At the PBEsol level, In₄GaPAs₄ (112̄0) (R3m, rhombohedral) (4.2 Å film) shows a surface energy of 0.47 J m-2. According to LDA, the (001) surface of beta-FeP4 (C2/c) (13.7 Å film) (remark: doubtful: it includes the strain energy of another functional's geometry) has a surface energy of 1.15 J m-2. At the rev-vdW-DF2 level, GeSb₂Se₄ (R3m, rhombohedral) (remark: doubtful: the gap is so narrow that the bands may be inverted) shows a me* of 0.15 m0. At the r2SCAN level, a neutral Zr vacancy (VZr) in ZrTa₂C₃ (Pmmn, orthorhombic) (24-atom cell) shows a DOS within ~0.4 eV of EF of 0.257 states/eV per atom. At the r2SCAN level, Mg₄PBr₅ (P6̄2m, hexagonal) shows a unit-cell parameter a of 7.747 angstrom, a cell length c of 5.416 angstrom, a density of 3.112 g cm⁻³, a ⟨dNN⟩ of 2.562 angstrom and a minimum interatomic distance of 2.447 angstrom. At the r2SCAN level, a neutral Nb vacancy (VNb) in cubic Nb₃Sn (32-atom cell, Nb-rich) shows a formation energy E_f of 2.07 eV. At the r²SCAN+rVV10 level, CaMnSi (P4/nmm) shows a magnetic moment of 0.77 μB/atom. At the PBE level, a neutral Hf vacancy (VHf) (site 1 of 2) in MgZnHf₂O₆ (R3, rhombohedral) (40-atom cell) shows a net spin magnetisation per cell of 4.001 μ_B and a highest spin magnetic moment among all atomic sites of 0.518 μ_B. According to PBEsol, AuPS₄ (100) (I4̄, tetragonal) (6.6 Å film) (remark: doubtful: it includes the strain energy of another functional's geometry) has a surface energy of -0.12 J m-2. At the HSE06@PBE level, the (11-20) surface of Ga2O3 (R-3) (5.1 Å film) shows a computed minimum direct band gap of 3.755 eV. Experiment gives bulk Ga2O3 (β, C2/m) a smallest direct gap of 4.9 eV (ARPES). At the PBEsol level, substitutional Cd on the Al site (CdAl) (site 3 of 3) in LuAl₃N₄ (P3m1, trigonal) (8.33% Cd) (remark: doubtful) shows a net spin magnetisation per cell of 0.996 μ_B and a highest spin magnetic moment among all atomic sites of 0.148 μ_B. According to r²SCAN+D3(BJ)-ATM, a neutral B interstitial in HfTiMo2Si4 (C2/m) (32-atom cell, from the pure elements) (remark: doubtful: it includes the strain energy of another functional's geometry) has a formation energy E_f of 0.47 eV. At the r2SCAN level, the (11-20) surface of Zr3NbC4 (R-3m) (4.9 Å film) shows a computed band gap Eg of 0.00 eV. At the r2SCAN level, TiSiO4 (Pmn21) (remark: doubtful: it includes the strain energy of another functional's geometry) shows a formation enthalpy of -3.08 eV atom⁻¹. At the LDA level, a two-dimensional (2D) nanosheet of 1T-HfS₂ (3 layers) shows an E_vac − E_CBM of 5.56 eV. At the PBEsol level, Pb₃C₂Ge (P3m1, trigonal) shows a V/N of 22.3 Å³/atom.